First-principles data

* interstitial O near the orthorhombic Hf0.5Zr0.5O2(100)/amorphous SiO2 interface, 3.0 Å into the orthorhombic Hf0.5Zr0.5O2 from interface 2, bonded to 1 Hf + 2 Zr at charge +1, bonded to 1 Hf + 2 Zr at charge -2: TASK (remark: one site in one model; shallow levels aren't counted; includes a wider rearrangement of the stack; the defect moves or rebonds away from this site; its depth differs with its charge) stable charge state (EF at VBM of orthorhombic Hf0.5Zr0.5O2) 1 e, lowest-formation-energy charge state at the CBM of orthorhombic Hf0.5Zr0.5O2 -2 e
* interstitial O near the orthorhombic Hf0.5Zr0.5O2(100)/amorphous Al2O3 interface, 4.1 Å into the amorphous Al2O3 from interface 1, bonded to 3 Al at charge 0, bonded to 3 Al at charge -2: HSE06 (remark: one site in one model; shallow levels aren't counted; the defect moves or rebonds away from this site) stable charge state (EF at VBM of orthorhombic Hf0.5Zr0.5O2) 0.00 e, lowest-formation-energy charge state at the CBM of orthorhombic Hf0.5Zr0.5O2 -2 e